First-principles data

TPSS run on tetragonal Ge4LaLiZn4 [P4mm], -3% uniaxial strain along [110] finished: density of electronic states g(E) within roughly 0.2 eV on either side of the Fermi level = 0.180 states/eV per atom